{"formula": "Ru3Pt2", "sg": "#139", "case": "neutral Pt vacancy, Pt-rich case, periodic cell with 25 atoms", "xc": "SCAN", "remark": "doubtful: it includes the strain energy of another functional's geometry", "formation energy [eV]": 2.56}
{"formula": "KLuW2O8", "sg": "C2/c", "case": "neutral Lu interstitial, 48-atom cell, from the pure elements", "xc": "DFT-PBEsol", "remark": "doubtful: the cell isn't fully relaxed", "formation energy [eV]": 0.75}
{"formula": "Ca3La2", "sg": "#166", "case": "neutral La vacancy, Ca-rich case, periodic cell with 35 atoms", "xc": "DFT-HSE06", "remark": "doubtful: it includes the strain energy of another functional's geometry", "formation energy [eV]": 1.93}
{"formula": "ordered InGaS1.5Se1.5", "sg": "#8", "case": "neutral interstitial Ga, pure-element reservoirs, 30-atom supercell", "xc": "rVV10", "formation energy [eV]": -0.41}
{"formula": "ZrPtSe2Te2", "sg": "#164", "case": "neutral interstitial H, pure-element reservoirs, 24-atom supercell", "xc": "HSE06+D3(BJ)", "remark": "doubtful: it includes the strain energy of another functional's geometry", "formation energy [eV]": 0.86}
{"formula": "In9Sn2Bi", "sg": "P4/mmm", "case": "neutral In vacancy (site 4 of 4), 24-atom cell, from the pure elements", "xc": "PET-OMat-S (machine-learned potential)", "remark": "doubtful: it relaxed to a cell whose proportions differ from the given one's by over 8%", "formation energy [eV]": 0.28}
{"formula": "Ti3Cu4Si2", "sg": "#189", "case": "neutral Ti antisite on the Cu site (9-fold site), pure-element reservoirs, 27-atom supercell", "xc": "DFT-HSE06", "remark": "doubtful: it includes the strain energy of another functional's geometry", "formation energy [eV]": 1.88}
{"formula": "Rb2CuTaS4", "sg": "Fddd", "case": "neutral Ta-on-Cu antisite, 32-atom cell, from the pure elements", "xc": "r2SCAN+D3(BJ)-ATM", "remark": "doubtful: it includes the strain energy of another functional's geometry", "formation energy [eV]": 0.87}
{"formula": "Nb11Mo", "sg": "#12", "case": "neutral Nb vacancy (site 2 of 5), Mo-rich case, periodic cell with 36 atoms", "xc": "SevenNet-l3i5 (machine-learned potential)", "formation energy [eV]": 2.74}
{"formula": "TiHfTaSe6", "sg": "#156", "case": "neutral interstitial Ta, pure-element reservoirs, 36-atom supercell", "xc": "MACE-MPA-0 (machine-learned potential)", "remark": "doubtful: it includes the strain energy of another functional's geometry", "formation energy [eV]": -0.93}
{"formula": "NaCaCrH6", "sg": "#216", "case": "neutral Cr vacancy, pure-element reservoirs, 36-atom supercell", "xc": "DFT-HSE06", "remark": "doubtful: it includes the strain energy of another functional's geometry", "formation energy [eV]": 3.54}
{"formula": "ordered In0.375Ga0.125Al0.5As", "sg": "#6", "case": "neutral Al vacancy (site 1 of 4), pure-element reservoirs, 32-atom supercell", "xc": "PBEsol+D3(BJ)", "remark": "doubtful: it includes the strain energy of another functional's geometry", "formation energy [eV]": 3.95}